Calculated properties

crystal & symmetry & functional & B$_{c}$(0 K) [mT] \\
\hline
hexagonal ReTc$_{3}$ & P$\bar{6}$m2 & derived from our DFT code (r²SCAN) and from Eliashberg theory (on PBEsol's linear response) & 131 \\
rhombohedral Ti$_{3}$Nb$_{3}$HgIn & R3 & derived from ABINIT (r²SCAN) and from Eliashberg theory (on PBEsol's linear response) & 311 \\
tetragonal MoTcZn & I4mm & derived from our DFT code (r²SCAN) and from Eliashberg theory (on PBEsol's linear response) & 202 \\